Computed values

compound	space group	case	theory	result
Nb3WO8	R3m	-	PBEsol+DMFT	theoretical E_gap 0.00 eV
NbS2	R3m	on the lattice of NbSe2	r2SCAN+D3(BJ)	avg. NN distance rNN 2.510 Å; average distance from the S site to its 3 nearest neighbors 2.510 Å